- PtPb3Bi (space group P42/mnm): r2SCAN+rVV10 mean Bader charge (Pt) -0.90 e, mean Bader charge (Pb) 0.25 e, mean Bader charge (Bi) 0.15 e